AgAlMg₂S₄ [I4̄2m, no. 121]; MACE-MPA-0 (machine-learned potential); min. optical phonon freq. at Γ (imag. as negative): 58.96 cm^-1
Au₂CsRb [Amm2, no. 38]; revTPSS; theoretical minimum direct band gap: 0.165 eV
Fe2Ir [C2/m], (110) surface, 7.9 Å film; DFT (LDA); net magnetization: 2.09 μ_B/atom
Cl₂LiRb [P4/nmm, no. 129], (100) slab, 7.1 Å thick film; HSE12s (remark: doubtful: it includes the strain energy of another functional's geometry); surface formation energy: 0.20 J/m2